DFT results

Gd2S3-type yttrium sesquioxide by r2SCAN meta-GGA => rms displacement u_rms of Y along [100] at T = 298 K 0.066 Å, b-axis RMS displacement of Y at 298 K 0.060 Å, root-mean-square displacement of yttrium along the c axis at 298 K 0.070 Å, rms displacement u_rms of O along [100] at T = 298 K 0.078 Å, b-axis RMS displacement of O at 298 K 0.076 Å, root-mean-square displacement of oxygen along the c axis at 298 K 0.088 Å
Gd2GeO5 (P2_1/c, No. 14) by r2SCAN meta-GGA => rms displacement u_rms of O along [100] at T = 298 K 0.092 Å, b-axis RMS displacement of O at 298 K 0.084 Å, root-mean-square displacement of oxygen along the c axis at 298 K 0.091 Å
Ag3NbSe2S2 (Cmm2) by r2SCAN+rVV10 => rms displacement u_rms of Se along [100] at T = 298 K 0.134 Å, b-axis RMS displacement of Se at 298 K 0.157 Å, root-mean-square displacement of selenium along the c axis at 298 K 0.148 Å, rms displacement u_rms of S along [100] at T = 298 K 0.155 Å, b-axis RMS displacement of S at 298 K 0.130 Å, root-mean-square displacement of sulfur along the c axis at 298 K 0.143 Å
magnesium chromium nitride (Mg3CrN4) (Pmn2_1, No. 31) by r2SCAN meta-GGA => rms displacement u_rms of Mg along [100] at T = 298 K 0.076 Å, b-axis RMS displacement of Mg at 298 K 0.076 Å, root-mean-square displacement of magnesium along the c axis at 298 K 0.088 Å, rms displacement u_rms of Cr along [100] at T = 298 K 0.057 Å, b-axis RMS displacement of Cr at 298 K 0.056 Å, root-mean-square displacement of chromium along the c axis at 298 K 0.061 Å
sodium copper fluoride (NaCu3F7) (C2/c, No. 15) by r2SCAN meta-GGA => rms displacement u_rms of F along [100] at T = 298 K 0.128 Å, b-axis RMS displacement of F at 298 K 0.129 Å, root-mean-square displacement of fluorine along the c axis at 298 K 0.118 Å
Ba2CdB6O12 (R-3, No. 148) by r2SCAN meta-GGA => root-mean-square displacement of oxygen along the c axis at 298 K 0.152 Å, rms thermal displacement of O atoms normal to the c axis at 298 K 0.088 Å
cesium rubidium chloride (Cs3RbCl4) (Cmmm, No. 65) by r2SCAN+rVV10 => rms displacement u_rms of Cs along [100] at T = 298 K 0.179 Å, b-axis RMS displacement of Cs at 298 K 0.181 Å, root-mean-square displacement of cesium along the c axis at 298 K 0.180 Å, rms displacement u_rms of Rb along [100] at T = 298 K 0.178 Å, b-axis RMS displacement of Rb at 298 K 0.180 Å, root-mean-square displacement of rubidium along the c axis at 298 K 0.178 Å
copper chromium thiophosphate (P2_1/c, No. 14) by r2SCAN+rVV10 => rms displacement u_rms of P along [100] at T = 298 K 0.080 Å, b-axis RMS displacement of P at 298 K 0.080 Å, root-mean-square displacement of phosphorus along the c axis at 298 K 0.100 Å, rms displacement u_rms of S along [100] at T = 298 K 0.092 Å, b-axis RMS displacement of S at 298 K 0.093 Å, root-mean-square displacement of sulfur along the c axis at 298 K 0.116 Å
PtGeS (Pca2_1, No. 29) by r2SCAN meta-GGA => rms displacement u_rms of Pt along [100] at T = 298 K 0.056 Å, b-axis RMS displacement of Pt at 298 K 0.055 Å, root-mean-square displacement of platinum along the c axis at 298 K 0.056 Å, rms displacement u_rms of Ge along [100] at T = 298 K 0.062 Å, b-axis RMS displacement of Ge at 298 K 0.062 Å, root-mean-square displacement of germanium along the c axis at 298 K 0.063 Å
CaBiSbO6 (P-31c, No. 163) by r2SCAN meta-GGA => root-mean-square displacement of oxygen along the c axis at 298 K 0.092 Å, rms thermal displacement of O atoms normal to the c axis at 298 K 0.086 Å
PbSb2Te4 (R-3m, No. 166) by r2SCAN+rVV10 => root-mean-square displacement of lead along the c axis at 298 K 0.132 Å, rms thermal displacement of Pb atoms normal to the c axis at 298 K 0.114 Å, root-mean-square displacement of antimony along the c axis at 298 K 0.134 Å, rms thermal displacement of Sb atoms normal to the c axis at 298 K 0.116 Å, root-mean-square displacement of tellurium along the c axis at 298 K 0.112 Å, rms thermal displacement of Te atoms normal to the c axis at 298 K 0.101 Å
Hf2ZrNi4As4 (Pm) by r2SCAN meta-GGA => rms displacement u_rms of Hf along [100] at T = 298 K 0.067 Å, b-axis RMS displacement of Hf at 298 K 0.067 Å, root-mean-square displacement of hafnium along the c axis at 298 K 0.063 Å, rms displacement u_rms of Zr along [100] at T = 298 K 0.060 Å, b-axis RMS displacement of Zr at 298 K 0.066 Å, root-mean-square displacement of zirconium along the c axis at 298 K 0.068 Å
BiMg2O2(PO4) (Pnma, No. 62) by r2SCAN meta-GGA => rms displacement u_rms of P along [100] at T = 298 K 0.072 Å, b-axis RMS displacement of P at 298 K 0.065 Å, root-mean-square displacement of phosphorus along the c axis at 298 K 0.078 Å, rms displacement u_rms of O along [100] at T = 298 K 0.108 Å, b-axis RMS displacement of O at 298 K 0.093 Å, root-mean-square displacement of oxygen along the c axis at 298 K 0.100 Å
Hf-Zn compound Hf2Zn (I4/mmm, No. 139) by r2SCAN meta-GGA => root-mean-square displacement of hafnium along the c axis at 298 K 0.075 Å, rms thermal displacement of Hf atoms normal to the c axis at 298 K 0.072 Å, root-mean-square displacement of zinc along the c axis at 298 K 0.089 Å, rms thermal displacement of Zn atoms normal to the c axis at 298 K 0.099 Å
Ba-Ag-Bi compound BaAgBi (P6_3/mmc, No. 194) by r2SCAN+rVV10 => root-mean-square displacement of barium along the c axis at 298 K 0.108 Å, rms thermal displacement of Ba atoms normal to the c axis at 298 K 0.112 Å, root-mean-square displacement of silver along the c axis at 298 K 0.162 Å, rms thermal displacement of Ag atoms normal to the c axis at 298 K 0.111 Å, root-mean-square displacement of bismuth along the c axis at 298 K 0.141 Å, rms thermal displacement of Bi atoms normal to the c axis at 298 K 0.093 Å
LaAg3(CN)6·3H2O (P6_3/mcm, No. 193) by r2SCAN+rVV10 => root-mean-square displacement of silver along the c axis at 298 K 0.128 Å, rms thermal displacement of Ag atoms normal to the c axis at 298 K 0.183 Å, root-mean-square displacement of lanthanum along the c axis at 298 K 0.080 Å, rms thermal displacement of La atoms normal to the c axis at 298 K 0.110 Å, root-mean-square displacement of carbon along the c axis at 298 K 0.119 Å, rms thermal displacement of C atoms normal to the c axis at 298 K 0.163 Å
Sr2Ca2BiSbO (I4mm, No. 107) by r2SCAN+rVV10 => root-mean-square displacement of antimony along the c axis at 298 K 0.089 Å, rms thermal displacement of Sb atoms normal to the c axis at 298 K 0.089 Å, root-mean-square displacement of oxygen along the c axis at 298 K 0.132 Å, rms thermal displacement of O atoms normal to the c axis at 298 K 0.086 Å
LiSr3SbO6 (R-3c, No. 167) by r2SCAN meta-GGA => root-mean-square displacement of oxygen along the c axis at 298 K 0.100 Å, rms thermal displacement of O atoms normal to the c axis at 298 K 0.096 Å
aluminum chromium vanadium sulfide (AlCr3VS8) (R3m, No. 160) by r2SCAN meta-GGA => root-mean-square displacement of aluminum along the c axis at 298 K 0.078 Å, rms thermal displacement of Al atoms normal to the c axis at 298 K 0.081 Å, root-mean-square displacement of chromium along the c axis at 298 K 0.079 Å, rms thermal displacement of Cr atoms normal to the c axis at 298 K 0.079 Å, root-mean-square displacement of vanadium along the c axis at 298 K 0.077 Å, rms thermal displacement of V atoms normal to the c axis at 298 K 0.093 Å
strontium cobalt scandium oxide (Sr3CoScO6) (R-3c, No. 167) by r2SCAN+U => root-mean-square displacement of oxygen along the c axis at 298 K 0.070 Å, rms thermal displacement of O atoms normal to the c axis at 298 K 0.077 Å
Fe2TiO5 (C2/c) by r2SCAN+U => rms displacement u_rms of O along [100] at T = 298 K 0.076 Å, b-axis RMS displacement of O at 298 K 0.071 Å, root-mean-square displacement of oxygen along the c axis at 298 K 0.075 Å
NASICON Na4Zr2Si3O12 by r2SCAN meta-GGA => root-mean-square displacement of sodium along the c axis at 298 K 0.214 Å, rms thermal displacement of Na atoms normal to the c axis at 298 K 0.130 Å, root-mean-square displacement of zirconium along the c axis at 298 K 0.062 Å, rms thermal displacement of Zr atoms normal to the c axis at 298 K 0.066 Å, root-mean-square displacement of silicon along the c axis at 298 K 0.093 Å, rms thermal displacement of Si atoms normal to the c axis at 298 K 0.063 Å
SrMn(SO4)2 (R-3, No. 148) by r2SCAN+U => root-mean-square displacement of strontium along the c axis at 298 K 0.112 Å, rms thermal displacement of Sr atoms normal to the c axis at 298 K 0.104 Å, root-mean-square displacement of manganese along the c axis at 298 K 0.096 Å, rms thermal displacement of Mn atoms normal to the c axis at 298 K 0.092 Å, root-mean-square displacement of sulfur along the c axis at 298 K 0.087 Å, rms thermal displacement of S atoms normal to the c axis at 298 K 0.078 Å
ZrSe2S (P2_1/m, No. 11) by r2SCAN+rVV10 => rms displacement u_rms of Zr along [100] at T = 298 K 0.084 Å, b-axis RMS displacement of Zr at 298 K 0.069 Å, root-mean-square displacement of zirconium along the c axis at 298 K 0.089 Å, rms displacement u_rms of Se along [100] at T = 298 K 0.095 Å, b-axis RMS displacement of Se at 298 K 0.092 Å, root-mean-square displacement of selenium along the c axis at 298 K 0.096 Å